Simulation summary

When CdZn4Se5 [P3m1] is calculated with DFT (r2SCAN), the average Bader volume per Cd atom is 21.1 Å3, the average Bader volume per Zn atom is 14.9 Å3 and the average Bader volume per Se atom is 31.7 Å3.
When rhombohedral CsInH [R-3m] is calculated with r²SCAN+rVV10, the H 1s electron count per atom (filled states) is 1.3 and the occupied H 1s band centre relative to E_F is -4.00 eV.
When CaGaN [P4/nmm] is calculated with DFT (r2SCAN), the K_0 is 84 GPa.
We ran DFT (r2SCAN) on tetragonal Sc5Ru4Cd [P4/mmm] and found that its absorption cross section per unit volume of a small sphere in water from 400 to 700 nm is 15 μm²/μm³ and its absorption cross section per unit volume of a small sphere in water from 700 to 1350 nm is 9.4 μm²/μm³.
When tetragonal HfZrTiZn [P4mm] is calculated with DFT (r2SCAN), the electric field gradient (EFG) V_zz at hafnium nuclei is -2.58 ×10²¹ V/m², the quadrupole asymmetry parameter for hafnium is 0.00, the Hf quadrupolar coupling constant C_Q (absolute value) is 210 MHz, the highest zero-field quadrupole resonance frequency of the Hf nuclei is 45.1 MHz, the electric field gradient (EFG) V_zz at zirconium nuclei is -1.70 ×10²¹ V/m² and the quadrupole asymmetry parameter for zirconium is 0.00.
When HgCoF2 [R-3m] is calculated with r²SCAN+U+rVV10, the calculated band gap in the presence of spin-orbit coupling is 0.00 eV.
We ran DFT (r2SCAN) on cubic SrFeGa3 [Pm-3m] and found that its atomic volume is 20.2 Å³ per atom.
We ran hybrid DFT (HSE06) on rhombohedral Li2ScGaBr6 [R3] and found that its calculated lowest direct bandgap is 3.34 eV and its calculated band gap in the presence of spin-orbit coupling is 3.21 eV.
When V4Ga2N [I41/amd] is calculated with DFT (r2SCAN), the bare intraband plasma frequency ħω_p is 1.99 eV, the minimum unscreened plasma energy over polarizations is 1.51 eV, the energy of the lowest-lying plasmon is 16.15 eV, the solar absorptance of an opaque sample is 43 %, the fraction of daylight transmitted by a 10-nm-thick film is 21 % and the spectral width of the indefinite-permittivity range is 0.00 eV.
When monoclinic Ba2Ni2Ga3 [C2/m] is calculated with DFT (r2SCAN), the spectral width of the indefinite-permittivity range is 0.00 eV and the avg. Im ε_inter for λ from 800 to 2500 nm is 29.
When orthorhombic PbLuCuSe2S [Cmcm] is calculated with DFT (r2SCAN), the average Bader volume per Pb atom is 24.0 Å3, the average Bader volume per Lu atom is 13.9 Å3, the average Bader volume per Cu atom is 13.4 Å3, the average Bader volume per Se atom is 29.5 Å3 and the average Bader volume per S atom is 24.3 Å3.
When HfNb6Sn6 [P6/mmm] is calculated with DFT (r2SCAN), the real permittivity ε′ at 633 nm is 1.4 and the Im(ε) at 633 nm is 21.